Computed values

1T-tantalum diselenide, +2% axial strain in the [1-100] direction; r²SCAN+D3(BJ); average lateral strain: -0.396 %
InGaB$_{2}$N$_{4}$ (No. 121), -1.6% axial strain in the [001] direction; DFT-r2SCAN; average lateral strain: 0.525 %
InGa$_{7}$Se$_{6}$S$_{2}$ (No. 156), +1% axial strain in the [11-20] direction; r²SCAN+D3(BJ); average lateral strain: -0.249 %
CoPdNi$_{4}$ (No. 156), -1.2% axial strain in the [11-20] direction; DFT-r2SCAN; average lateral strain: 0.356 %